Within r²SCAN, a pair made of a native gallium interstitial and calcium at the gallium position (Ga(i)–Ca(Ga)) in wurtzite GaN (P6_3mc) (charge 0) (remark: such values missed their lab check) is found to have a N 1s binding energy shift relative to defect-free bulk in the initial-state approximation (single atom 3.7 Å from the defect centre) of -1.04 eV and a N 1s binding energy shift relative to defect-free bulk in the initial-state approximation (single atom 4.6 Å from the defect centre) of -0.36 eV.